CHNH* dissociation to CNH* + H* at the (110) surface of molybdenum / rev-vdW-DF2 (remark: not checked against measurements) / ΔrE for separately adsorbed species -0.05 eV
reaction Ru(PhEt)* → Ru* + PhEt* on Ru(10-11), PhEt: ethylbenzene / RPBE//rev-vdW-DF2 (remark: this method puts whole depositions too far uphill) / ΔrE for separately adsorbed species 0.33 eV
amorphous SiO2 surface bearing 4.1 OH groups per nm², reaction O-H* + O-Co(C5H5)* → (O)2Co* + CpH (later ligand exchange; following O-H* + CoCp2 → O-Co(C5H5)* + CpH; the grafted Co is bonded to one O and one OH of the surface), 1.45 nm² supercell / HSE06-D3(BJ)//r²SCAN+rVV10 (remark: not checked against measurements; one patch of a glass that a learned potential made) / ΔE_rxn (separated products) 1.47 eV / surface reaction energy excluding product desorption 0.30 eV / ΔE_des of the gaseous product 1.16 eV